Calculated properties

formula & system & theory & remark & doping-induced shift of the lowest sublevel of the split valence band edge [eV] & Bloch spectral weight of the lowest level of the split VBM [%] & energy of the second-lowest VBM-derived level in the doped crystal relative to the undoped VBM [eV] & spectral weight w of the second-lowest-lying state split from the VB edge [%] \\
\hline
In-site-doped In2O3 (Ia-3) with [B]/([B] + [In]) = 3.12% (9.5×10²⁰ cm⁻³) & neutral dopants periodically arranged on sites of symmetry 1 with 6-fold oxygen coordination, undoped lattice constants from r2SCAN, SOC omitted & LAK on r2SCAN geometries & not checked against measurements; another form is close in energy, and other methods may prefer it & -0.169 & 31 & 0.104 & 42 \\
zinc-blende SiC (3C, F-43m) with 3.12% Pb substitution on the C sublattice (1.5×10²¹ dopants/cm³) & neutral dopants arranged periodically, fixed undoped r2SCAN cell, without spin-orbit interaction & TASK on r2SCAN geometries & not checked against measurements; the valence band edge is ill-defined & -0.326 & 74 & 1.296 & 21 \\
SnO2 (tetragonal, P42/mnm) with 1.04% S occupancy of the O site (5.7×10²⁰ cm⁻³) & neutral dopant array, unrelaxed cell (undoped r2SCAN lattice), site symmetry m, SOC off & r²SCAN & not checked against measurements; another form is close in energy, and other methods may prefer it & -0.049 & 85 & 0.358 & 11 \\
cubic SrTiO3 (Pm-3m) with Si at 3.7% of the Ti positions and a dopant density of 6.2 × 10²⁰ /cm³ & neutral dopants arranged periodically, fixed undoped r2SCAN cell, without spin-orbit interaction & LAK on r2SCAN geometries & not checked against measurements & -0.019 & 29 & 0.068 & 69 \\